Calculated properties

Eu3Mg4Y [P4/mmm] | SevenNet-l3i5 (machine-learned potential) | elastic modulus C44: 18.15 GPa | Voigt-Reuss-Hill Poisson ratio ν_VRH: 0.346